DFT results

formula  system  theory  remark  log10 of the reactive uptake coefficient at 300 °C, excluding site blocking by the layer
the reaction Ru(C6H6)(chd)* → Ru(cyclo[CH2CHCHCHCHCH])(C6H6)* + H* on Ru(10-15) precovered with 5.9 NH per nm²  1.69 nm² cell, chd: 1,3-cyclohexadiene  harmonic transition-state theory on RPBE//rev-vdW-DF2  the barrier may be far too high, as the path may not begin at the reactant's lowest pose; the layer rearranges into a higher form than its reference, and a lower one may exist; the search may have missed a lower arrangement of the layer; DFT didn't follow the whole path; may be too fast, as any rise to the separated fragments isn't counted  -23.5